Calculated properties

Pt2La in Fd-3m, on the lattice of Mg2La; DFT (PBEsol); Drude plasma energy (mean over directions): 2.331 eV; resistivity times mean free path, ρλ (mean over directions): 34.01 10⁻¹⁶ Ω m²
D022 NbPd3, shear strain of +2.4% between the [001] and [110] directions; DFT (r2SCAN) (remark: doubtful: the differences between the cells may be largely numerical noise or rounding); Drude plasma energy (mean over directions): 4.472 eV; resistivity times mean free path, ρλ (mean over directions): 13.74 10⁻¹⁶ Ω m²
rhombohedral Sb, uniaxial [1-100] strain of +0.5%; DFT (r2SCAN); Drude plasma energy (mean over directions): 2.268 eV; resistivity times mean free path, ρλ (mean over directions): 88.05 10⁻¹⁶ Ω m²
AlB2-type TiB2 in P6/mmm; DFT (PBE) (remark: doubtful); Drude plasma energy (mean over directions): 3.525 eV; Drude plasma energy (in the basal plane): 3.614 eV; Drude plasma energy (along c): 3.342 eV